Computed values

formula, symmetry, system, theory, result
CaZn3In, Fmm2, -, optB88-vdW, density of states within about 0.4 eV of the Fermi energy 0.432 states/eV per atom
Ti4Pt3, R-3, "neutral H interstitial, 28-atom cell", optPBE-vdW, density of states within about 0.4 eV of the Fermi energy 1.070 states/eV per atom
Mo3Nb2Hf3C4, P3m1, "tantalum replacing niobium (TaNb) (next to 3 Hf, 3 Mo and 6 Nb), 25% Ta", DFT (r2SCAN), density of states within about 0.4 eV of the Fermi energy 0.670 states/eV per atom
Ga2AgAu7Sb2, I4/mmm, "neutral gold-site vacancy (VAu) (6-fold site), 24-atom cell", OFR2, density of states within about 0.4 eV of the Fermi energy 0.423 states/eV per atom
Ra2ScPtO6, Fm-3m, "N substituting for O, 1 in 24", r2SCAN+rVV10, density of states within about 0.4 eV of the Fermi energy 0.525 states/eV per atom
AlIn4CuO8, F-43m, "neutral indium-site vacancy (VIn), 28-atom cell", DFT (r2SCAN), density of states within about 0.4 eV of the Fermi energy 0.145 states/eV per atom; degree of spin polarisation around E_F -91.54 %; net magnetic moment of the simulation cell (spin only) 3 μB; maximum spin magnetic moment on a single atom 0.856 μB
Mn5FeCo6, Cmmm, -, r2SCAN+rVV10, density of states within about 0.4 eV of the Fermi energy 0.728 states/eV per atom; degree of spin polarisation around E_F 59.76 %; maximum spin magnetic moment on a single atom 3.112 μB
Pt9CuIn2, P4/mmm, -, r2SCAN+SOC, density of states within about 0.4 eV of the Fermi energy 0.790 states/eV per atom